When the (100) surface of BaS3 (Aea2) (3.4 Å film) is calculated with DFT (PBEsol), the surface energy is 0.33 J/m2.
When Ga substituting for Au (next to 4 Ag and 8 Au) in Au5Ag4 (I4/mmm) (1 in 15) is calculated with r²SCAN+D3(BJ) (remark: doubtful), the substitution energy is 0.06 eV.
When the (010) surface plane of FePtCu (Imm2) (9.1 Å thick film) is calculated with DFT (r2SCAN), the mean distance to the nearest neighbour is 2.573 Å, the distance between the film's outermost nuclei is 7.254 Å and the shortest distance between two atoms is 2.532 Å.
We ran DFT (PBEsol) on the (100) surface plane of SrPdMnGe₂ (I-4m2) (6.4 Å thick film) and found that its density of states within about 0.2 eV of the Fermi level is 0.559 states/eV per atom, its spin polarisation near the Fermi level is -14.43 % and its largest spin moment on one atom is 3.374 μB.
We ran BLYP on the (110) surface of Sr4PbS5 (I4/m) (20.0 Å film) and found that its electron affinity is 0.96 eV.
When the (010) surface plane of silver selenide (Pnma) (7.2 Å thick film) is calculated with hybrid DFT (HSE06), the electron affinity is 4.61 eV.
When the (110) surface plane of Pd₄AuSn (C2/m) (3.6 Å thick film) is calculated with DFT (PBEsol), the work function is 4.77 eV.
We ran DFT (r2SCAN) on neutral V_Ag (site 2 of 4) in Ag₉In₂Bi (P4/mmm) (24-atom simulation cell) and found that its mean outward shift of the defect site's first shell of neighbours is -0.029 Å and its largest shift of a host atom is 0.084 Å.